RPBE//r2SCAN+rVV10 predicts that the etch step (*O)SiF3 + HF(g) + NH3(g) → *OH + NH3(g) + SiF4(g) (HF breaking the last Si-O back bond, with NH3 as the proton's relay; once the site has reacted with 2 HF) on a-SiO2, surface OH number density = 4.1 per nm² (initial bond lengths at one Si site: Si–F 1.57, 1.57, 1.57 Å, Si–O 1.59 Å, cell area 1.45 nm²) (remark: not checked against measurements; a proton is already shared or passed in the adsorbed state; a structure isn't fully relaxed; one patch of a glass that a learned potential made; one site of one small amorphous model; the surface is metastable, as it has a lower form) has a ΔE_co-ads of the two molecules prior to reaction (negative means binding) of -1.11 eV.
rev-vdW-DF2//r2SCAN+rVV10 predicts that the etch step (*N)2Si(OH)2 + H2O(g) + NH3(g) → (*N)Si(OH)3 + *NH + NH3(g) (H2O breaking the Si-N back bond, with NH3 as the proton's relay; once the site has reacted with 1 H2O; the site also has a dative bond to *NH2) on β-Si3N4(0001) with 6.0 NH2 and 6.0 NH per nm² (1.50 nm² cell) (remark: not checked against measurements) has a ΔE_co-ads of the two molecules prior to reaction (negative means binding) of -0.91 eV.
HSE06-D3(BJ)//r2SCAN+rVV10 gives the etch step (*Ge)GeH2Cl + HF(g) + H2O(g) → *GeH + GeH2ClF(g) + H2O(g) (HF breaking the last Ge-Ge back bond, with H2O as the proton's relay) on H-covered Ge(111) with one adatom bound to each topmost Ge (lateral cell size: 1.25 nm²) (remark: not checked against measurements) a pre-reaction coadsorption energy of the two molecules (negative values indicate binding) of -0.76 eV, a reaction energy from separated reactants to separated products of 0.35 eV, a reaction energy ΔE_r (free reactants to adsorbed products, desorption excluded) of -0.26 eV and an energy cost of releasing both volatile products from the surface into the gas phase of 0.61 eV.